First-principles data

The etch step (*O)3Si(CH3) + HF(g) + H2O(g) → (*O)2SiF(CH3) + *OH + H2O(g) (HF breaking the Si-O back bond, with H2O as the proton's relay) on OH-terminated SiO2(101) (α-cristobalite, single silanols, 4.9 OH nm⁻²) (computational cell spanning 1.63 nm² in the surface plane) was studied in HSE06-D3(BJ)//r2SCAN+rVV10 with a ωB97M-V cluster correction (remark: not checked against measurements; a better way to the gas may need less), where its E_des of the gaseous product equals 0.41 eV.